Computed values

Mn₆AlGe in P4/mmm, No. 123; r²SCAN; reflectance at 450 nm 46 %; reflectance at 550 nm 52 %; reflectance at 633 nm 54 %; reflectance at 650 nm 54 %